Calculated properties

* zincblende BN, H dopant on a N site (HN), charge q = 0, with off-site relaxation of H: r²SCAN displacement of H from the lattice site 0.68 Å